Computed values

bare Mo(110), surface Mo atom (bonded to 10 Mo, and to O and C of the adsorbate; level with the adsorbate-free surface's top heavy atom; one of 4 alike) beside the adsorbed product of the step Ru(dmbd)(CO)3 → Ru(dmbd)(CO)2* + CO* (dmbd = 2,3-dimethylbutadiene), coverage 0.89 per nm² by PBEsol ΔSCF on r2SCAN+rVV10 geometries (remark: its lab check passed, but had no case like this; the product may have lower forms) => Mo 3d5/2 binding energy (referenced to the Fermi level, calibrated to one measured line) 227.87 eV, Mo 3d5/2 relative binding energy (substrate line set to zero) -0.03 eV